DFT results

| crystal | space group | functional | remark | E_mix (ref. InTe and AlTe, both I4/mcm) [meV per atom] |
|---|---|---|---|---|
| Al3InTe4 | I-42m | LDA | doubtful: the cell and its end members may not have kept one structure | 86.46 |
| ordered Al0.5In0.5Te | I222, #23 | LDA | doubtful: the cell and its end members may not have kept one structure | 8.493 |